Calculated properties

compound, space group, case, theory, remark, result
monoclinic ZnGaInO4, P2/m, "Sn–vacancy defect pair (Sn_In–Vac_In), Ga and Zn ordered in rows, charge -1, spin 1/2, on the In site with 6 O at a mean 2.19 Å and the In site with 6 O at a mean 2.19 Å, about C1 symmetry, nucleus: Sn with 6 O at 1.98 to 2.19 Å, part of the defect, 5.31 Å from the atom with the most spin", hybrid DFT (HSE06), the isotropic part lacks core polarization, isotropic component of the tin-119 hyperfine tensor 2.01 MHz; anisotropic part (A∥ − a)/2 of the ¹¹⁹Sn hyperfine interaction -0.23 MHz
α-cristobalite SiO2(101) with single silanols (one OH per surface Si) at 4.9 per nm², -, "reaction Hf-O-H* + TiCl4 → Hf-O-TiCl3* + HCl (next cycle's ligand exchange; following O-H* + HfCl4 → O-HfCl3* + HCl and then O-HfCl3* + H2O → O-HfCl2(OH)* + HCl and then O-HfCl2(OH)* + H2O → O-HfCl(OH)2* + HCl and then O-HfCl(OH)2* + H2O → O-Hf(OH)3* + HCl; the grafted Hf is bonded to one O and one OH of the surface), 1.63 nm² cell", transition-state theory on r2SCAN+rVV10, this method missed its lab check on barriers; a lower path may exist; other bonds change too; the products lie above the transition state, log10 of the reaction rate per free site in s⁻¹ from the gas at 1 Torr and 400 °C 4.0